Cu2PtNiAl4 (Fmm2) by r2SCAN => energy of formation -0.57 eV per atom
CuV2Si2 (P4/mbm) by r2SCAN+rVV10 => density of states within about 0.2 eV of the Fermi level 1.029 states/eV per atom
ordered Sr5N2Se0.5S1.5 (P1), -3% (010) biaxial strain by HSE06 => mean electron mass 0.31 electron masses
Ti5W4Al (P4/mmm) by EAM (force field) => shear modulus (Hill average) 74.46 GPa, Young's modulus (Hill average) 196.1 GPa, elastic constant C11 268.2 GPa, elastic constant C12 149.6 GPa, elastic constant C13 146.0 GPa, elastic constant C33 204.4 GPa
InPbS3 (C2/m) by r2SCAN+D3(BJ) => volume 25.2 Å³ per atom
V2Fe (P-3m1) by LDA (remark: doubtful: it includes the strain energy of another functional's geometry) => energy of formation -0.16 eV per atom
kesterite-type Cu2ZnSnS4, external pressure of 4 GPa by PBEsol (remark: doubtful: the gap is so narrow that the bands may be inverted) => hole mass (harmonic mean over directions) 0.192 m_e
ErAuAg4 (F-43m) by PBEsol+SOC (remark: not the ground state) => net moment 0.38 μB per atom
VCu8 (I4/mmm), +4.5% uniaxial strain along [001] by r2SCAN (remark: not the ground state) => net moment 0.31 μB per atom
KCuC2 (P4/mmm) by r2SCAN => hole mass (harmonic mean over directions) 1.026 m_e, median energy of the optical transitions 4.332 eV
La2Ir3RhGe4 (P-4m2), external pressure of 20 GPa by r2SCAN => reflectance at 589 nm 50.04 %, extinction coefficient at 589 nm 2.831, refractive index at 193 nm 1.990, extinction coefficient at 193 nm 1.744
HfTi3Ge2 (P-3m1) by SevenNet-l3i5 (machine-learned potential) => volume 16.9 Å³ per atom
MgAl2GeO6 (R3), with the lattice vectors of MgAl2SnO6 by r2SCAN => computed band gap 4.52 eV
Fe7Pd2 (P-3m1) by SevenNet-l3i5 (machine-learned potential) (remark: without LO-TO splitting) => top optical phonon 221 cm⁻¹
theta-Al2O3, +3.38% shear deformation between [100] and [010] by HSE06 => computed band gap 6.57 eV [expt.: unstrained Al2O3 (θ, C2/m): band gap = 7.4 eV]
Cd4SnSiO8 (P2/m), at 1.5 GPa by optB88-vdW => computed smallest direct gap 0.627 eV
Ti6C3N2 (C2/m), -3% (010) biaxial strain by r2SCAN => density of states within about 0.4 eV of the Fermi level 0.332 states/eV per atom, energy relative to the unstrained cell 33.17 meV/atom, mean in-plane stress, positive in tension -16.86 GPa
NiAg7 (Fm-3m) by r2SCAN => volume 16.4 Å³ per atom
FeCo2S4 (C2/m) by r2SCAN (remark: doubtful: it relaxed to a cell whose proportions differ from the given one's by over 8%) => energy of formation -0.50 eV per atom
MnGe2O5 (P-1) by PBEsol (remark: not the ground state; doubtful: the gap is so narrow that the bands may be inverted) => mean electron mass 0.34 electron masses
BaSrBiSbO6 (F-43m) by r2SCAN => volume 15.5 Å³ per atom
TbCuAs2 (P4/nmm), biaxially strained by +1.5% in the (001) plane, cell otherwise fixed by r2SCAN => net moment 1.52 μB per atom
In2AlSb3 (Cmmm) by PBEsol => density 6.588 g/cm³, mean distance to the nearest neighbour 2.922 Å, lattice constant a 5.932 Å, lattice constant b 17.86 Å, lattice constant c 5.917 Å
Sc2CoSnGe (C2/m) by r2SCAN => mean distance from the Sn site to its 9 nearest neighbours 2.897 Å